Computed values

| Compound | Space group | Case | Theory | Remark | Result |
|---|---|---|---|---|---|
| Pt5Se6Te4 | P-1 | neutral Pt-on-Te antisite (site 1 of 2), 30-atom cell | MVS | - | near-Fermi-level density of states (DOS, window half-width ≈ 0.4 eV) 0.213 states/eV per atom |
| Pd<sub>13</sub>Te<sub>3</sub> | Fd-3m, cubic | - | HSE | - | near-Fermi-level density of states (DOS, window half-width ≈ 0.4 eV) 0.428 states/eV per atom |
| CSc<sub>2</sub> | P-3m1, trigonal | substitutional hafnium impurity at the scandium site (Hf<sub>Sc</sub>), 1 in 18 | HSE | - | near-Fermi-level density of states (DOS, window half-width ≈ 0.4 eV) 0.566 states/eV per atom |
| 1T-Se<sub>2</sub>Ti | P-3m1, trigonal | - | HSE06+D3(BJ) | - | near-Fermi-level density of states (DOS, window half-width ≈ 0.4 eV) 0.164 states/eV per atom |
| Mg15Sb | P-6m2 | - | LDA | - | near-Fermi-level density of states (DOS, window half-width ≈ 0.4 eV) 0.416 states/eV per atom |
| GeSi<sub>3</sub>VW | Amm2, orthorhombic | substitutional molybdenum impurity at the tungsten site (Mo<sub>W</sub>), 1 in 6 | r2SCAN+rVV10 | - | near-Fermi-level density of states (DOS, window half-width ≈ 0.4 eV) 0.315 states/eV per atom |
| Al<sub>3</sub>AuY<sub>4</sub> | P4/mmm, tetragonal | - | mBEEF | - | near-Fermi-level density of states (DOS, window half-width ≈ 0.4 eV) 0.488 states/eV per atom |
| Ag<sub>5</sub>Cu<sub>4</sub> | C2/m, monoclinic | substitutional platinum impurity at the silver site (Pt<sub>Ag</sub>) (site 2 of 3), 1 in 20 | LDA | - | near-Fermi-level density of states (DOS, window half-width ≈ 0.4 eV) 0.299 states/eV per atom |
| MoNbTa<sub>7</sub> | Imm2, orthorhombic | - | r2SCAN+D3(BJ) | - | near-Fermi-level density of states (DOS, window half-width ≈ 0.4 eV) 1.142 states/eV per atom; E<sub>mix</sub> (ref. NbMo<sub>8</sub> and NbTa<sub>8</sub>, both I4/mmm) -41.38 meV atom⁻¹ |
| Si<sub>5</sub>Sn | P3m1, trigonal | neutral vacant tin site (Va<sub>Sn</sub>) (site 2 of 2), 36-atom cell | GGA-PBEsol | doubtful: a label or description may not fit the structure that was computed | near-Fermi-level density of states (DOS, window half-width ≈ 0.4 eV) 0.163 states/eV per atom |
| BaP<sub>2</sub>Zr | C2/m, monoclinic | - | vdW-DF3-opt1 | - | near-Fermi-level density of states (DOS, window half-width ≈ 0.4 eV) 0.231 states/eV per atom |
| C<sub>3</sub>Hf<sub>5</sub>N<sub>3</sub>Zr | P3m1, trigonal | substitutional titanium impurity at the hafnium site (Ti<sub>Hf</sub>) (site 3 of 5), 1 in 15 | HSE | - | near-Fermi-level density of states (DOS, window half-width ≈ 0.4 eV) 0.184 states/eV per atom |
| cubic Laves phase Fe<sub>2</sub>Yb | - | substitutional nickel impurity at the iron site (Ni<sub>Fe</sub>), 1 in 16 | LDA | - | near-Fermi-level density of states (DOS, window half-width ≈ 0.4 eV) 3.321 states/eV per atom; near-E<sub>F</sub> spin polarization -29.06 %; net spin magnetization integrated over the cell 21.73 μB; largest local magnetic moment (spin contribution) 1.402 μB |
| Cr5Te6Se2 | C2/m | - | TASK | - | near-Fermi-level density of states (DOS, window half-width ≈ 0.4 eV) 0.331 states/eV per atom; near-E<sub>F</sub> spin polarization 51.19 %; largest local magnetic moment (spin contribution) 3.631 μB |
| BCo<sub>2</sub> | I4/mcm, tetragonal | substitutional hafnium impurity at the cobalt site (Hf<sub>Co</sub>), 1 in 16 | GGA-PBEsol | - | near-Fermi-level density of states (DOS, window half-width ≈ 0.4 eV) 0.971 states/eV per atom; near-E<sub>F</sub> spin polarization -40.50 %; net spin magnetization integrated over the cell 11.26 μB; largest local magnetic moment (spin contribution) 1.346 μB |
| FeGeY | I4/mmm, tetragonal | substitutional zinc impurity at the germanium site (Zn<sub>Ge</sub>), 1 in 10 | r²SCAN | doubtful: it relaxed to a cell whose proportions differ from the given one's by over 8% | near-Fermi-level density of states (DOS, window half-width ≈ 0.4 eV) 0.659 states/eV per atom; near-E<sub>F</sub> spin polarization -36.42 %; net spin magnetization integrated over the cell 21.96 μB; largest local magnetic moment (spin contribution) 2.915 μB |